Calculated properties

Crystal; Symmetry; Case; Method; Remark; Result
I-doped ZnSe (F-43m, 6.25% of Se sites substituted, 1.4×10²¹ cm⁻³); -; periodically repeated neutral dopants, lattice constants fixed at the undoped r2SCAN values, no SOC; HSE06 on r²SCAN geometries; "not checked against measurements; the sampled k-points may miss some valleys"; Fermi level position above the CBM (pristine host, same electron density, compensating jellium) 1.482 eV
wurtzite AlN; P63mc; Li on Al's site next to Ti on Al's site, charge +1, spin 1, about C1 symmetry, nucleus: Al with 4 N at 1.86 to 1.89 Å, 1.89 Å from the atom with the most spin; hybrid DFT (HSE06); "the ground state is unsure; the isotropic part lacks core polarization"; "isotropic ²⁷Al HFCC -13.5 MHz; ²⁷Al dipolar hyperfine coupling b (A∥ = a_iso + 2b) 0.50 MHz"
the reaction MoBr4* + SiH3* → MoBr3* + SiH3Br* on Si-terminated Mo5Si3(110); -; -; harmonic transition-state theory on optB88-vdW//rev-vdW-DF2; "the same calculation in rev-vdW-DF2 missed its lab check on barriers; close to its periodic image, so may depend on the cell's size"; "log10 of the forward rate constant in site⁻¹ s⁻¹ at 200 °C and unit coverages -0.5; log10 of the forward rate constant in site⁻¹ s⁻¹ at 300 °C and unit coverages 1.8; log10 of the forward rate constant in site⁻¹ s⁻¹ at 400 °C and unit coverages 3.4; log10 of the reverse rate constant in s⁻¹ at 300 °C, per site at unit coverages -6.7"
substitutionally doped 2H-WSe2 (P63/mmc, Cl on Se, site fraction 6.25%, N_Cl = 2.0×10²¹ cm⁻³); -; bulk layered material, ordered neutral dopants, lattice constants fixed at pristine r2SCAN+rVV10 values, SOC neglected; LAK on r²SCAN+rVV10 geometries; the same calculation in HSE06 missed its lab check; theoretical band gap change of the undoped host at the same electron concentration in a jellium background 0.000 eV